Simulation summary

Ti2Ir2Rh3Pt (space group Fmmm, #69) was studied in BLYP (remark: doubtful: it includes the strain energy of another functional's geometry), where its excess enthalpy over a mechanical mixture of P4/mmm TiIrPt2 and P4/mmm TiIrRh2 equals -13.90 meV atom⁻¹.